Calculated properties

PET-OMat-S (machine-learned potential) gives Sr2HfSnO6 [I4/m, No. 87] a volume per atom of 13.8 A^3/atom.

rev-vdW-DF2 predicts that GeBi4Te7 [P-3m1, No. 164] (at 3 GPa) has a volume per atom of 31.2 A^3/atom.

PBEsol predicts that AgCuS [Cmcm] (+2.25% biaxial strain in the (100) plane, other dimensions held) (remark: doubtful) has an energy difference ΔE with respect to the unstrained lattice of 4.219 meV per atom and an average in-plane stress (tensile positive) of 2.263 GPa.

SevenNet-0 (machine-learned potential) predicts that PdNiGe2 [P2_1/c, No. 14] (+3% biaxial strain in the (001) plane) has an energy difference ΔE with respect to the unstrained lattice of 6.847 meV per atom and an average in-plane stress (tensile positive) of 2.492 GPa.

HSE06@PBE gives Ge3Hf3N8 [P-6, No. 174] a calculated E_g of 2.90 eV.

PBE+D3(BJ) gives low cristobalite (SiO2) (-2% uniaxial strain along [110]) a calculated E_g of 5.57 eV. In the lab, unstrained SiO2 (phase not stated) shows a band gap of 9.0 eV (indirect).

rev-vdW-DF2 gives PtS2 [P-3m1, No. 164] a calculated E_g of 0.43 eV. Experimentally, it has a band gap of 0.95 eV.

r2SCAN predicts that Sn2Si4C3Ge3 [Cm, No. 8] (+2.4% biaxial strain in the (010) plane) has a near-Fermi-level density of states (DOS, window half-width ≈ 0.4 eV) of 0.174 states/eV per atom, an energy difference ΔE with respect to the unstrained lattice of 14.49 meV per atom and an average in-plane stress (tensile positive) of 5.622 GPa.

PBE gives As4S3Te3 [Immm, No. 71] (on the lattice of Sb4S3Te3) (remark: doubtful: a control may not isolate what it is meant to, or may not be quite as described) a near-Fermi-level density of states (DOS, window half-width ≈ 0.2 eV) of 0.634 states/eV per atom.

LDA gives Y2TaNbO8 [C2, No. 5] (-2.25% biaxial strain in the (100) plane, other dimensions held) (remark: doubtful) a m_h* (harmonic average over directions) of 2.071 m_0.

PBE gives ScAlN2 [P3m1, No. 156] (at 10 GPa) a CBM effective mass of 0.52 m_0.

rev-vdW-DF2 gives WSeTe [P6_3mc, No. 186] an E_form of -0.28 eV atom⁻¹.